Computed values

With r²SCAN+rVV10, we obtain for a surface Ti atom (bonded to 7 Si, and to O of the adsorbate; level with the adsorbate-free surface's top heavy atom) beside intact adsorbed acetone on TiSi₂(001) (Strukturbericht C54, clean surface) (surface coverage 0.64 nm⁻²) (remark: the thin slab distorts; the surface is metastable, as it has a lower form) a shortest Ti–Si bond length of 2.56 Å, a maximum Ti–Si bond length of 2.95 Å and a surface–adsorbate Ti–O bond length of 2.22 Å.